Simulation summary

| Crystal | Symmetry | System | Theory | Remark | Result |
|---|---|---|---|---|---|
| N on O's site in amorphous InGaZnO4 of low density (4.75 g/cm³) | - | at an O site originally bonded to Ga at 1.81 Å, In at 2.05 Å, In at 2.21 Å | DD-PBE0 | a learned potential made the glass; not checked against measurements, and a related check on crystals missed; one site in one model; may include the glass's own relaxation | transition level ε(+1/−1) measured down from the CBM 1.85 eV; transition level ε(+1/−1) measured from the VBM 2.47 eV |
| WF6 adsorbed on chlorinated monoclinic HfO2(-111), with 2.3 terminal Cl and 6.9 bridging Cl per nm² | - | coverage 0.76 per nm², intact | r2SCAN+rVV10 | not checked against measurements | ΔE$_{ads}$ (negative means binding) -0.32 eV |
| Heusler CuAuZn$_2$ | #225 | r2SCAN lattice parameters and atomic positions | HSE06 + Boltzmann transport with a constant mean free path | the same calculation in r2SCAN missed its lab check; the lattice has imaginary phonons at 295 K in one or more functionals | weak-field ordinary Hall coefficient at 295 K 0.511 ×10⁻¹⁰ m³/C |
| monolayer BN on a polar monolayer of CuBiP2Se6 | - | √7×√7 on 1×1 cells, rotated by 19°, the polar layer strained to fit, the polar layer's dipole away from BN, which lies on its side without the Cu | rev-vdW-DF2 | not checked against measurements | valence band edge E$_v$ relative to the vacuum above the top surface -5.849 eV; E$_{CBM}$ w.r.t. the vacuum above the top surface -4.701 eV |
| HF$_2$⁻ attack on a Ga(OH)$_2$(H$_2$O)-OGa(OH)$_2$(H$_2$O) cluster representing Ga$_2$O$_3$ with Ga–O bond rupture in aqueous medium | - | 3 additional explicit water molecules, 1 M etchant, pathway in which the metal first binds the incoming group | ωB97M-V/SMD//B3LYP-D4 | this method missed its lab check; in ωB97M-V/SMD it lies below a neighboring minimum, so is no barrier from that side; includes the metal's uptake of water; the metal may hold too few waters; forms with a further bridge, which can be much lower, were left out | G$_{rel}$ of the Ga–F bond-forming, H-transfer transition state TS1 (25 °C, zero at separated reactants) 7.7 kJ/mol; G$_{rel}$ of the second TS (H transfer and Ga–F bond formation, 25 °C, zero at the isolated reactants) -12.7 kJ/mol; relative Gibbs energy of TS3 (Ga-O scission, 25 °C, separated reactants = 0) -17.2 kJ/mol |
| the reaction hfac* + H2O* → Hhfac* + OH* on Ir(111) | - | Hhfac: hexafluoroacetylacetone (enol), hfac: hexafluoroacetylacetonate | r2SCAN+rVV10//rev-vdW-DF2 | the same calculation in rev-vdW-DF2 missed its lab check; a lower minimum lies just before the saddle; the top lies below the separated reactants or products | activation energy E$_a$ (reference: reactants adsorbed separately) 0.14 eV |
| Sc in place of Zr at the 180° domain wall on (010) in polar orthorhombic (Pca21) ZrO2 | - | with the tetragonal pattern kept and the polar layers in register, charge -1, defect at (0, 0, 0) of the non-polar parent's cell, one defect per 54 Å² of wall | r2SCAN on r2SCAN+rVV10 geometries | not checked against measurements; the wall slides freely from some places; uncorrected for its images' field, which can attract the wall | defect–domain-wall binding energy (positive = attractive) 0.000 eV |
| amorphous In-Ga-Zn oxide (In:Ga:Zn = 5:1:3) | - | O atom (bonded to 2 In and 2 Zn at 1.97 to 2.19 Å), defect-free, quenched sample 3 | DFT (r2SCAN) | such values missed their lab check; a learned potential made the glass | ¹⁷O QCC (C_Q) 1.46 MHz; η (EFG) 0.32 |
| CH$_3$ + O → CH$_2$ + OH reaction with all species adsorbed on Pt(111) | - | - | RPBE//rev-vdW-DF2 | not checked against measurements | Δ$_r$E for separately adsorbed species 0.17 eV |
| Y,Ga-codoped polar orthorhombic (Pca2_1) ZrO$_2$ with Y on 6.25% and Ga on 6.25% of the cation sites and compensating vacancies on 3.12% of the O sites | - | 0 GPa, Zr$_{28}$Y$_2$Ga$_2$O$_{62}$ quasirandom supercell, single configuration | hybrid DFT (HSE06) | not checked against measurements; the polar phase is strongly distorted | B$_{VRH}$ 195 GPa; G$_{VRH}$ 85 GPa |
| HBr on non-crystalline SiO$_2$ with 2.1 O–SiMe3 and 2.1 OH per nm² | - | intact molecule, surface coverage 0.69 nm^-2 | ωB97M-V//r2SCAN+rVV10 | not checked against measurements; one small patch, and a learned potential made the glass; the surface is metastable, as it has a lower form | ΔE$_{ads}$ (negative means binding) -0.36 eV |
| gas-phase reaction AlCl2(NCO) → AlCl2 + NCO | - | - | CCSD(T)//PBE0-D3(BJ) | not checked against measurements | enthalpy of bond dissociation at 298 K 502.0 kJ/mol |